Simulation summary

- the reaction Mo(CH2CHCH2)Cp(CO)2* + O* → Mo(CH2CHCH2)Cp(CO)* + CO2* on Mo(110) precovered with 9.1 O per nm², 1.75 nm² cell: harmonic transition-state theory on r²SCAN+rVV10//rev-vdW-DF2 (remark: the same calculation in rev-vdW-DF2 missed its lab check on clean surfaces' barriers; the barrier may be too high, as the path starts above the reactants' lowest state; a lower path, on which other bonds change too, may exist; no saddle, and the path may rise further; may be too fast, as any rise to the separated fragments isn't counted) log10 of the forward rate constant in s⁻¹ (200 °C, per site at unit coverages) -7.5, log10 of the forward rate constant in s⁻¹ (300 °C, per site at unit coverages) -3.8, log10 of the forward rate constant in s⁻¹ (400 °C, per site at unit coverages) -1.2
- bare Au(111), ordered monolayer of the phosphonic acid C11H25O3P (R-PO(OH)2 → RPO3H* + ½ H2, R = undecyl): r²SCAN+rVV10 on rev-vdW-DF2 geometries (remark: not checked against measurements; without the herringbone reconstruction; a small difference, which magnifies errors) reaction energy per added molecule (on going from 3.43 to 3.92 per nm², negative if favourable) -1.5 eV, reaction energy per added molecule (on going from 3.92 to 4.58 per nm², negative if favourable) -2.0 eV